Calculated properties

[RPBE//rev-vdW-DF2] surface reaction C2H5_ads → C2H4_ads + H_ads on single-crystal Ru(0001): barrier height from the adsorbed reactant to the transition state = 0.41 eV
[optB88-vdW//rev-vdW-DF2] surface reaction CCHC(C)O_ads → CCC(C)O_ads + H_ads on single-crystal Mo(110) (remark: the same calculation in rev-vdW-DF2 missed its lab check): barrier height from the adsorbed reactant to the transition state = 1.07 eV